Computed values

Within SevenNet-l3i5 (machine-learned potential), an In3NiRh2Mg3(10-10) slab (space group P-62m) (19.6 Å thick layer) is found to have a surface energy of 0.8 J/m².

Within MACE-MPA-0 (machine-learned potential), a V2TiC2(11-20) slab (space group R-3m) (8.8 Å thick layer) is found to have a surface energy of 2.9 J/m².

Within r2SCAN, a ScSbTe3(010) slab (space group Pnma) (4.2 Å thick layer) is found to have a surface energy of 0.3 J/m².

Within r2SCAN, a SnGa5Ti4(110) slab (space group P4/m) (17.9 Å thick layer) is found to have a surface energy of 2.0 J/m².

Within r2SCAN+D3(BJ), a beta-RbCO2(010) slab (5.6 Å thick layer) is found to have a surface energy of 1.6 J/m².

Within HSE06, a CuAg5(110) slab (space group P4/mmm) (6.0 Å thick layer) (remark: doubtful: it includes the strain energy of another functional's geometry) is found to have a surface energy of 0.9 J/m².

Within GAM, the (110) surface of Mg2SSe (space group I-42d) (8.2 Å film) is found to have a surface energy of 0.5 J/m².

Within LDA+U, a FeYF6(110) slab (space group Fm-3m) (8.7 Å thick layer) (remark: doubtful: it includes the strain energy of another functional's geometry) is found to have a surface energy of 1.3 J/m².

an Ag2CaS2(11-20) slab (space group P-3m1) (6.2 Å thick layer) was studied in r2SCAN, where its surface energy equals 0.7 J/m².

Within r2SCAN+rVV10, the (10-10) surface of Ni2Zn2Ge (space group P-3m1) (3.4 Å film) (remark: doubtful: it includes the strain energy of another functional's geometry) is found to have a surface energy of 2.0 J/m².

an AgK4Cl5(100) slab (space group I4) (14.3 Å thick layer) was studied in sX-LDA (remark: doubtful: it includes the strain energy of another functional's geometry), where its surface energy equals 0.2 J/m².

Within r2SCAN, a W2P3(100) slab (space group C2/m) (10.4 Å thick layer) is found to have a surface energy of 1.1 J/m².

a W4Nb3(0001) slab (space group R-3m) (12.9 Å thick layer) was studied in r2SCAN, where its surface energy equals 3.1 J/m².

Within r2SCAN, an IrRu2Hf3(110) slab (space group P4/mmm) (9.2 Å thick layer) is found to have a surface energy of 2.1 J/m².

Within r2SCAN+D4, an In3BAs2Sb2(010) slab (space group Cm) (10.5 Å thick layer) (remark: doubtful: it includes the strain energy of another functional's geometry) is found to have a surface energy of 0.5 J/m².

an In2AuPd(10-10) slab (space group P-3m1) (7.3 Å thick layer) was studied in BLYP (remark: doubtful: it includes the strain energy of another functional's geometry), where its surface energy equals 0.5 J/m².

The (110) surface of Mg2TaN3 (space group C2/c) (9.9 Å film) was studied in PBEsol, where its surface energy equals 1.6 J/m².

Within SG4, an AlB2-type YB2(10-11) slab (20.5 Å thick layer) (remark: doubtful: it includes the strain energy of another functional's geometry) is found to have a surface energy of 2.0 J/m².

Within HSE06, the (10-10) surface of CaCu2Ge (space group P63/mmc) (10.7 Å film) (remark: doubtful: it includes the strain energy of another functional's geometry) is found to have a surface energy of 1.2 J/m².

Within r2SCAN+D3(BJ), a ZnCd4SSe4(11-20) slab (space group R3m) (8.4 Å thick layer) (remark: doubtful: it includes the strain energy of another functional's geometry) is found to have a surface energy of 0.5 J/m².

Within r2SCAN, a WTa3HfC5(110) slab (space group I4mm) (6.7 Å thick layer) is found to have a surface energy of 1.5 J/m².

an AlNiGe(110) slab (space group F-43m) (5.9 Å thick layer) was studied in HSE06 (remark: doubtful: it includes the strain energy of another functional's geometry), where its surface energy equals 1.5 J/m².

Within optB88-vdW, a Zr2Hf2CN(100) slab (space group Cmmm) (15.1 Å thick layer) (remark: doubtful: it includes the strain energy of another functional's geometry) is found to have a surface energy of 2.3 J/m².

The (100) surface of Ti2Pt3Zn (space group C2/m) (8.2 Å film) was studied in HSE06 (remark: doubtful: it includes the strain energy of another functional's geometry), where its surface energy equals 1.9 J/m².

Within TM, a Sr3As2(010) slab (space group Immm) (6.0 Å thick layer) (remark: doubtful: it includes the strain energy of another functional's geometry) is found to have a surface energy of 0.5 J/m².

Within r2SCAN+D3(BJ), a Sc6S5(110) slab (space group C2/m) (15.5 Å thick layer) is found to have a surface energy of 1.5 J/m².

an YMgGe(001) slab (space group I4/mmm) (22.7 Å thick layer) was studied in PET-OMAD-S (machine-learned potential), where its surface energy equals 0.8 J/m².

an In4TlI5(100) slab (space group Immm) (9.6 Å thick layer) was studied in PBEsol, where its surface energy equals 0.1 J/m².

Within r2SCAN, a Lu2Te3(001) slab (space group Fddd) (6.3 Å thick layer) is found to have a surface energy of 0.5 J/m².

a Pt4Ta3(110) slab (space group I4/mmm) (9.5 Å thick layer) was studied in r2SCAN, where its surface energy equals 2.0 J/m².

Within vdW-DF-cx, a phi-In2Ag(100) slab (6.8 Å thick layer) (remark: doubtful: it includes the strain energy of another functional's geometry) is found to have a surface energy of 0.8 J/m².

a Co2La3Ge4(010) slab (space group C2/m) (6.2 Å thick layer) was studied in HISS (remark: doubtful: it includes the strain energy of another functional's geometry), where its surface energy equals 1.4 J/m².